Computed values

1. NbCu3 [Pm-3m]: WC electronic density of states near the Fermi level (within about 0.2 eV) 1.753 states/eV per atom, mean Fermi speed 2.023 10⁵ m/s
2. Sc2Te3 [C2/c], at 4 GPa: rev-vdW-DF2 electronic density of states near the Fermi level (within about 0.2 eV) 0.089 states/eV per atom
3. Na4PdPtH4 [Cmmm]: PBEsol electronic density of states near the Fermi level (within about 0.2 eV) 0.071 states/eV per atom, shear modulus (VRH average) 16.14 GPa, E_Hill 41.09 GPa, Poisson's ratio νH in the Hill approximation 0.273, isotropic aggregate VP 3.310 km/s, polycrystalline shear wave velocity 1.850 km/s
4. Ca2Rh2Zn [Immm]: BLYP electronic density of states near the Fermi level (within about 0.2 eV) 0.548 states/eV per atom
5. Mo3Cu2Al [P4/mmm]: HSE06 electronic density of states near the Fermi level (within about 0.2 eV) 0.364 states/eV per atom
6. Al2CTe [P-4m2]: mBEEF electronic density of states near the Fermi level (within about 0.2 eV) 0.158 states/eV per atom, mean Fermi speed 3.442 10⁵ m/s
7. NbMo2Si6 [C222]: HSE06 electronic density of states near the Fermi level (within about 0.2 eV) 0.220 states/eV per atom
8. Ir5CuAl4 [P4/mmm]: N12 electronic density of states near the Fermi level (within about 0.2 eV) 0.246 states/eV per atom
9. cubic Laves phase ZrCr2: r²SCAN electronic density of states near the Fermi level (within about 0.2 eV) 0.603 states/eV per atom
10. Pd8Ga [I4/mmm]: HSE06 electronic density of states near the Fermi level (within about 0.2 eV) 0.733 states/eV per atom
11. TiRh2Ge2 [I4/mmm], +3% (001) biaxial strain: TM electronic density of states near the Fermi level (within about 0.2 eV) 0.700 states/eV per atom
12. L12 Pt3Sn [Pm-3m], (111)-plane biaxial strain: +1%, cell clamped out of plane: PBEsol electronic density of states near the Fermi level (within about 0.2 eV) 0.315 states/eV per atom, mean Fermi speed 3.024 10⁵ m/s, strain energy 4.993 meV atom⁻¹, mean biaxial stress (tension positive) 4.798 GPa